Calculated properties

Formula, Space group, System, Theory, Remark, Energy relative to wurtzite [meV/atom]
rock-salt GaN, Fm-3m, -, RPBE, doubtful: it includes the strain energy of another functional's geometry, 491.6
AlN, "P63/mmc, no. 194", started as NiAs type, PBE, doubtful: it includes the strain energy of another functional's geometry, 329.3
B8 MgTe, -, -, LDA, -, -41.58